URhSb [F-43m] was studied in HSE06 hybrid DFT, where its formation energy equals -0.94 eV per atom.
EuPt4Ag [F-43m, #216] was studied in r2SCAN meta-GGA (remark: not the ground state), where its formation energy equals -0.66 eV per atom.
CuP2MoSe6 [C2/m, #12] was studied in r2SCAN+rVV10, where its formation energy equals -0.17 eV per atom.
Within rev-vdW-DF2, TiMo2S8 [P-3m1] is found to have a formation energy of -0.51 eV per atom.
Sc2SbSe [R-3m, #166] was studied in HSE06 hybrid DFT (remark: doubtful: it includes the strain energy of another functional's geometry), where its formation energy equals -1.43 eV per atom.
In3B2As5 [Imm2, #44] was studied in DFT (PBEsol), where its formation energy equals 0.08 eV per atom.
Cu4Ag [I4/m, #87] was studied in SOGGA, where its formation energy equals 0.07 eV per atom.
Ru8Ga [I4/mmm] was studied in DFT (PBEsol), where its formation energy equals 0.03 eV per atom.
HfZr2STe5 [Cm] was studied in r2SCAN+D3(BJ), where its formation energy equals -1.17 eV per atom.
Within PET-OMat-S (machine-learned potential), HfNi7 [P-6m2, #187] is found to have a formation energy of -0.19 eV per atom.
V2Ru [I4/mmm] was studied in r2SCAN meta-GGA, where its formation energy equals -0.38 eV per atom.
Mg2Ge2P3As [Pm, #6] (P1 order with 58% unlike pairs) was studied in DFT-LDA (remark: doubtful: it includes the strain energy of another functional's geometry), where its formation energy equals -0.21 eV per atom.
MgHgS2 [P3m1, #156] was studied in DFT-LDA, where its formation energy equals -0.95 eV per atom.
In3GaSb4 [I-42m, #121] was studied in SCAN (remark: doubtful: it includes the strain energy of another functional's geometry), where its formation energy equals -0.17 eV per atom.
Within r2SCAN meta-GGA, LaZnAl2Sn [I4mm, #107] is found to have a formation energy of -0.41 eV per atom.
Ge5Si3 [P-4m2, #115] was studied in r2SCAN meta-GGA, where its formation energy equals 0.02 eV per atom.